## m-hafnium dioxide, As substitutional on O (As_{O}), in its lowest form at each charge
HSE06 results
remark: not checked against measurements
lowest principal value of the elastic dipole tensor for q = -1, E_F = E_VBM (positive = expansive): -1.8 eV
intermediate principal value of the elastic dipole tensor (positive = expansive) for charge state -1, Fermi level at the VBM: 13.8 eV
highest elastic dipole principal value for the defect with charge -1, Fermi level at the top of the valence band (expansion positive): 29.9 eV

## 4H-SiC [P63mc], interstitial Mo, in the lowest form on its migration path
PBEsol results
remark: a rival form or path lies close; the supercell may bias an open shell's anisotropy; not checked against measurements
lowest principal value of the elastic dipole tensor for q = +1, E_F = E_VBM (positive = expansive): 8.6 eV
intermediate principal value of the elastic dipole tensor (positive = expansive) for charge state +1, Fermi level at the VBM: 25.5 eV
highest elastic dipole principal value for the defect with charge +1, Fermi level at the top of the valence band (expansion positive): 25.5 eV

## IGZO [#10], pair made of a W substitutional on In and a missing Zn atom (W_{In}–v_{Zn}), with its cations ordered, in its lowest form at each charge
HSE06 results
remark: the supercell may bias an open shell's anisotropy; not checked against measurements
lowest principal value of the elastic dipole tensor for q = +2, E_F = E_VBM (positive = expansive): -10.6 eV
intermediate principal value of the elastic dipole tensor (positive = expansive) for charge state +2, Fermi level at the VBM: -0.3 eV
highest elastic dipole principal value for the defect with charge +2, Fermi level at the top of the valence band (expansion positive): 9.1 eV

## theta-aluminium oxide, missing Al atom (v_{Al}), in its lowest form at each charge
r2SCAN results
remark: the supercell may bias an open shell's anisotropy; not checked against measurements
lowest principal value of the elastic dipole tensor for q = -2, E_F = E_VBM (positive = expansive): -18.7 eV
intermediate principal value of the elastic dipole tensor (positive = expansive) for charge state -2, Fermi level at the VBM: 2.1 eV
highest elastic dipole principal value for the defect with charge -2, Fermi level at the top of the valence band (expansion positive): 9.5 eV

## low quartz (silicon dioxide), Al substitutional on Si (Al_{Si}), in its lowest form at each charge
HSE06 results
remark: the supercell may bias an open shell's anisotropy; not checked against measurements
P_min (q = 0), lowest principal value of the elastic dipole tensor P_ij (P > 0 for expansion): 0.3 eV
intermediate eigenvalue of the elastic dipole tensor in charge state 0 (positive for lattice expansion): 1.7 eV
P_1 in the 0 charge state (elastic dipole principal values ordered P_1 ≥ P_2 ≥ P_3, positive for dilatation of the crystal): 3.6 eV